HgAg2SiSeS3 (space group Cm, monoclinic) by GW (G0W0@r2SCAN) => theoretical minimum direct band gap 1.59 eV, quasiparticle weight at the valence band maximum 0.76, QP weight at the CBM 0.79, theoretical band gap including spin-orbit coupling 1.41 eV, theoretical smallest direct gap including spin–orbit coupling (SOC) 1.58 eV